Computed values

formula & functional & remark & bond dissociation energy D_0 [eV] \\
\hline
CHBr → CH + Br (gas phase) & B2GP-PLYP-D3(BJ)//ωB97X-D3(BJ) & not checked against measurements; a ground state's spin is unsure & 3.24 \\